According to r2SCAN on HSE06 geometries, Mo substituting for Sn in rutile stannic oxide (No. 136) (charge +1, spin 1/2, about D2h symmetry, nucleus: Mo with 6 O at 1.94 to 1.99 Å, part of the defect and with the most spin) (remark: not checked against measurements; the sign means little, as η is near 1) has a quadrupole coupling eQVzz/h of ⁹⁵Mo of -4.55 MHz.

At the transition-state theory on r2SCAN+rVV10 level, the etch step NF3(g) → F (on 1 W) + NF2 (on 1 O) (NF3 breaking its N-F bond) on clean monoclinic WO<sub>3</sub>(001) surface (surface unit cell of 1.08 nm²) (remark: not checked against measurements) shows a log10 of the rate of crossing the barrier in s⁻¹ (from the gas at 1 Torr, per free site, 25 °C) of -4.0, a log10 of the rate of crossing the barrier in s⁻¹ (from the gas at 1 Torr, per free site, 250 °C) of -1.7, a log10 of the rate of crossing the barrier in s⁻¹ (from the gas at 1 Torr, per free site, 600 °C) of -0.4, a log10 of the rate constant of crossing the barrier in s⁻¹ (from the adsorbed state, 25 °C) of -0.1, a log10 of the rate constant of crossing the barrier in s⁻¹ (from the adsorbed state, 250 °C) of 5.2 and a log10 of the rate constant of crossing the barrier in s⁻¹ (from the adsorbed state, 600 °C) of 8.1.

At the r2SCAN+rVV10 level, the reaction O-AlMe(OiPr)* + NH2 → O-AlMe(OCMe2)* + NH3 (hydrogen abstraction by a radical; following O-H* + AlMe2(OiPr) → O-AlMe(OiPr)* + CH4; the grafted Al is bonded to one O and one OH of the surface) on (101) face of α-cristobalite (SiO<sub>2</sub>) bearing 4.9 single silanols (≡Si–OH) per square nanometre (1.63 nm² surface cell) (remark: the saddle may be that of another motion) shows a N-H distance at the transition state (a bond that the reaction forms) of 2.44 Å and a C-H distance at the transition state (a bond that the reaction breaks) of 1.12 Å.

At the r2SCAN-D4/SMD//B3LYP-D4 level, cleavage of SiF<sub>3</sub>-SiH<sub>2</sub>PH<sub>2</sub> at its Si-Si bond by HF<sub>2</sub>⁻ in water, as a cluster model for phosphorus-doped silicon (3 added explicit waters, c(etchant) = 1 mol/L, along the associative path) (remark: this method missed its lab check; the change with temperature is unreliable) shows a log10 of the Eyring rate per bond in s⁻¹ (80 °C, 1 mol/L of etchant) of 5.4.

At the r2SCAN+rVV10 level, a rearranged form of bare monoclinic ZrO2(001), after replacing 5.6 O per nm² by S (1.07 nm² cell) (remark: a rebuilt layer, which a real surface needn't reach; from a provisional projection) shows a mean ICOHP of the intact back bonds to O before the modification (surface Zr bonded to 2 S of the added atoms) of -4.07 eV and a mean ICOHP of the intact back bonds to O after the modification (surface Zr bonded to 2 S of the added atoms) of -4.09 eV.

According to harmonic transition-state theory on r2SCAN+rVV10//rev-vdW-DF2, the reaction chd* → cyclo[CH2CHCHCHCHCH]* + H* on Ir(111) precovered with 2.9 PF3 per nm² (1.03 nm² cell, chd: 1,3-cyclohexadiene) (remark: the same calculation in rev-vdW-DF2 missed its lab check on clean surfaces' barriers; may be too fast, as any rise to the separated fragments isn't counted) has a log10 of the forward rate constant in s⁻¹ (200 °C) of 8.2, a log10 of the forward rate constant in s⁻¹ (300 °C) of 9.0 and a log10 of the forward rate constant in s⁻¹ (400 °C) of 9.7.

According to r2SCAN+rVV10, a surface O atom (bonded to 2 Ta, and to Ti of the adsorbate; 1.8 Å below the adsorbate-free surface's top heavy atom) beside the adsorbed product of the step O-Ti(OiPr)3* + H2O → O-Ti(OH)(OiPr)2* + iPrOH (earlier: Ti(OiPr)4 binds at O-H and loses OiPr as iPrOH) on amorphous Ta2O5 with 4.7 OH per nm² (coverage 0.79 per nm²) (remark: one small patch, and a learned potential made the glass; the surface is metastable, as it has a lower form; the product may have lower forms) has a shortest bond length O-Ta of 1.95 Å, a longest bond length O-Ta of 2.07 Å and a bond length O-Ti (to the adsorbate) of 2.21 Å.

According to spin-polarized r2SCAN+rVV10 on geometries relaxed without spin, a wurtzite-structured ZnO(0001) thin film with zirconium (0001) top and bottom electrodes shorted together (film 8 cation planes thick, hcp Zr electrodes strained to fit it, single polarization domain) (remark: the same calculation in HSE06 missed its lab check; an interface reacted; sensitive to the k-mesh; a band edge is near the Fermi level in r2SCAN+rVV10, so carriers may spill into the film) has an electron barrier (interface that the polarization points away from) of -0.19 eV, an electron barrier (interface that the polarization points toward) of -0.29 eV, a hole barrier (interface that the polarization points away from) of 1.37 eV and a hole barrier (interface that the polarization points toward) of 1.47 eV.

At the r²SCAN level, B diffusion along the coincidence interface between Rh (111) and the Ta-terminated (0001) face of WC-type TaN (commensurate 16:13 interface supercell, rotated 13.9°, TaN strained 1.5%/1.5%) (remark: this method missed its lab check; an idealized interface) shows a segregation energy from its most stable site in bulk Rh (negative if bound) of -0.27 eV.

At the r2SCAN on HSE06 geometries level, W substituting for Ga in InGaZnO<sub>4</sub> (IGZO) (No. 10) (Ga and Zn ordered in rows, charge +1, spin 1, about Cs symmetry, nucleus: Ga with 5 O at 1.86 to 2.17 Å, 3.36 Å from the atom with the most spin, mean of 2 alike) (remark: the isotropic part lacks core polarization; in a test radical the isotropic part was over 25% off the all-electron value) shows an isotropic ⁶⁹Ga hyperfine coupling a of 27.0 MHz and an axial ⁶⁹Ga hyperfine coupling b (A∥ = a + 2b) of 0.62 MHz.

According to r2SCAN+rVV10//rev-vdW-DF2, the reaction Rh(MeCp)(chd)* → Rh(cyclo[C(CH2)CHCHCHCH])(chd)* + H* on Rh(111) precovered with 10.2 H per nm² (1.57 nm² cell, chd: 1,3-cyclohexadiene) (remark: the same calculation in rev-vdW-DF2 missed its lab check on clean surfaces' barriers; the slab's lower magnetic state isn't used) has an activation barrier from the adsorbed reactant of 0.35 eV and an energy of the transition state less that on the clean surface, both relative to the gas of 0.17 eV.

At the HSE06 level, the Sb-substituted Si dangling bond with N_2O back-bonds near the Si<sub>2</sub>N<sub>2</sub>O/Si(001) interface (3.4 Å into the a-Si<sub>2</sub>N<sub>2</sub>O from interface 2) (remark: one site in one model; not checked against measurements) shows a passivation reaction energy (negative if exothermic) exchanging atoms with rhombohedral Sb and Si (Fermi level at mid-gap of Si) of 2.87 eV.